Calculated properties

| compound | symmetry | case | functional | remark | result |
|---|---|---|---|---|---|
| Mg8La | I4/mmm | (110)-oriented surface, 6.8-Å-thick slab | hybrid DFT (HSE06) | doubtful: it includes the strain energy of another functional's geometry | specific surface energy 0.73 J/m^2 |
| TiMoNi4Si9 | Cm | neutral Ni interstitial (Ni(i)), 45 atoms per supercell, pure elements as reference | DFT-PBEsol | - | energy of formation -0.75 eV |
| WVO4 | Pmn2_1 | (100)-oriented surface, 4.2-Å-thick slab | r²SCAN+rVV10 | - | D(E) averaged from about 0.2 eV below to about 0.2 eV above EF 0.137 states/eV per atom; spin polarization near EF 97.37 %; maximum local spin moment 1.187 μ_B |
| ordered BiSbS1.5Te1.5 | P2/m | 2D form, number of layers: 1 | r²SCAN+D4 | - | E_f -0.23 eV/atom |
| Zr5Ti4Ir4 | I4/m | (110)-oriented surface, 22.4-Å-thick slab | DFT (LDA) | - | WF 3.11 eV |
| orthorhombic zinc germanium nitride | - | Au atom occupying a Zn lattice site (AuZn), substitution level 1/8 | BLYP | doubtful: it includes the strain energy of another functional's geometry | substitution energy E_sub 4.44 eV |
| BaSrBiF2 | I4mm | (100) surface, 6.2 Å film | DFT (r2SCAN) | doubtful: it includes the strain energy of another functional's geometry | specific surface energy 0.60 J/m^2 |
| ordered PbZr0.5Ti0.5O3 | Cm | neutral Zr monovacancy (VZr), simulation box of 40 atoms | hybrid DFT (HSE06) | - | computed max. energy gap near EF 1.928 eV; computed energy gap between occupied and unoccupied states 1.928 eV |
| MgNi4P2 | R-3m | (11-20)-oriented surface, 5.6-Å-thick slab | DFT (r2SCAN) | - | D(E) averaged from about 0.2 eV below to about 0.2 eV above EF 0.551 states/eV per atom |
| ZrS2 (zirconium disulfide) | C2/m | neutral S monovacancy (VS) (site 2 of 3), 36-atom supercell, S-rich conditions | r²SCAN+D3(BJ) | - | energy of formation 3.70 eV |
| Ba2Cu2O3 | - | slab model of the (100) surface, approximately 13 Å thick, indexed in the ordered unit cell, with Pb on the outermost Ba sites | rev-vdW-DF2 | - | computed bandgap 1.05 eV |
| β-zirconium monosilicide | - | (100)-oriented surface, 9.3-Å-thick slab | r²SCAN+D3(BJ)-ATM | - | WF 3.98 eV |